First-principles data

Formula; Space group; System; Functional; Remark; Result
Y₄Rh₃Au; #123; neutral gold vacancy, 32-site supercell, all Δμ = 0 relative to the elemental phases; r2SCAN+SOC; doubtful: it includes the strain energy of another functional's geometry; energy of formation 1.9 eV
Hf₂TiC₂; #12; (001) surface, d_slab = 11.7 Å; r²SCAN; -; near-Fermi-level density of states (DOS, window half-width ≈ 0.2 eV) 0.422 states/eV per atom
W₂RuAl₅; #123; lead substituting for aluminum (next to 8 Al and 4 W), sublattice concentration 1/20; AM05; -; near-Fermi-level density of states (DOS, window half-width ≈ 0.4 eV) 0.647 states/eV per atom
VPd; #129; (001) surface, d_slab = 11.9 Å; DFT-LDA; doubtful; near-Fermi-level density of states (DOS, window half-width ≈ 0.2 eV) 1.275 states/eV per atom
Sc₃SiC; #221; -; HISS; -; near-Fermi-level density of states (DOS, window half-width ≈ 0.4 eV) 0.371 states/eV per atom
In3Ga4As7; R3; neutral As vacancy (site 2 of 3), 28-atom cell, from the pure elements; SG4; doubtful: it includes the strain energy of another functional's geometry; energy of formation 3.3 eV
Cs₂Co₃S₄; #12; rubidium substituting for cesium, sublattice concentration 1/8; HSE; -; "calculated max. energy gap near EF 1.996 eV; calculated ε(lowest unoccupied) − ε(highest occupied) 1.996 eV; net μ_spin per cell 36 μ_B; largest single-site spin moment (m_max) 2.621 μ_B"
VIr₂; #141; (101) surface, d_slab = 7.4 Å; GGA-PBEsol; -; work function Φ 4.7 eV
KAuC2; C2/m; -; MACE-MPA-0 (machine-learned potential); -; cell volume per atom 24 A^3/atom
CdHg₄S₅; #8; (010) surface, d_slab = 8.3 Å; HSE; -; calculated energy band gap 1.7 eV
Ti₃Si₂; #127; -; HSE; -; near-Fermi-level density of states (DOS, window half-width ≈ 0.4 eV) 0.544 states/eV per atom
Sr₂ZnAsBi; #2; cesium substituting for strontium (3-fold site), sublattice concentration 1/12; r²SCAN; -; substitution energy 2.5 eV
BiGaO₃; #54; arsenic substituting for gallium, 12.5% As doping; HSE; -; "calculated max. energy gap near EF 2.159 eV; calculated ε(lowest unoccupied) − ε(highest occupied) 2.159 eV"
ZrNbSb; #62; (100) surface, d_slab = 11.0 Å; r2SCAN+SOC; doubtful: it includes the strain energy of another functional's geometry; surface energy per unit area 2.2 J m⁻²
BiSb5SeTe8; P1; neutral Te vacancy (site 8 of 8), 30-atom cell; PBEsol+D3; -; calculated ε(lowest unoccupied) − ε(highest occupied) 0.117 eV
Pd₄Ag₃Ga; #139; -; GGA-PBEsol; -; cell volume per atom 15 A^3/atom